{"formula": "vacancy-ordered double perovskite Cs2PdBr6", "xc": "r²SCAN+rVV10", "electron density of states mass [m_e]": 1.1, "effective density of conduction states at 300 K [per cm³]": 2.9e+19, "distance to the next conduction band [eV]": 0.84, "hole mass [m_e]": 1.7, "hole density of states mass [m_e]": 6.2, "effective density of valence states at 300 K [per cm³]": 3.8e+20}